Task: estimate the DFT-PBEsol result for a (0001)-cut slab of Li (about 10 Å thick, with Au for the outermost Li).
Answer: DOS near E_F (about ±0.2 eV) 0.338 states/eV per atom

Task: estimate the DFT-PBEsol result for Pd4SeO3 (space group I-42m).
Answer: DOS near E_F (about ±0.4 eV) 0.312 states/eV per atom and mixing enthalpy with respect to P42/mmc PdO and P42/mmc PdSe 120.2 meV/atom

Q: What does DFT-PBEsol give for HfGeSi4N8 (space group Pm, monoclinic)?
A: The average volume per atom is 12 A^3/atom.

Q: What does DFT (LDA) give for the EuTe (0 0 1) surface (space group Fm-3m, cubic) (15.9 Å film)?
A: The highest spin magnetic moment among all atomic sites is 6.803 Bohr magnetons.